{"compound": "h-BN", "space_group": "P63/mmc", "system": "at 3 GPa", "method": "rev-vdW-DF2", "lattice constant a [Å]": 2.503, "lattice constant c [Å]": 6.168, "density [g/cm³]": 2.463, "mean distance to the nearest neighbour [Å]": 1.445, "measured": "BN (hexagonal (h-BN), P63/mmc) at ambient pressure: a = 2.5, c = 6.6 Å; BN (hexagonal, P63/mmc) at ambient pressure: density = 2.27 g/cm³ (theoretical density)"}
{"compound": "ordered Ge0.75Si0.25O2", "space_group": "P2/m, no. 10", "method": "hybrid DFT (HSE06)", "theoretical smallest direct gap [eV]": 4.238}
{"compound": "RbMn2AsSe", "space_group": "I-4m2, no. 119", "method": "SCAN", "remark": "not the ground state", "density of states within about 0.2 eV of the Fermi level [states/eV per atom]": 0.509, "spin polarisation near the Fermi level [%]": -41.71, "largest spin moment on one atom [μB]": 4.227}
{"compound": "B3NP2", "space_group": "Imm2, no. 44", "method": "PET-OMAD-S (machine-learned potential)", "elastic Debye temperature [K]": 1126}